DFT results

TaInS2 (space group P-6m2, No. 187), +2.4% strain along the [0001] axis, no transverse cell relaxation | HSEsol | calculated band gap: 0.0 eV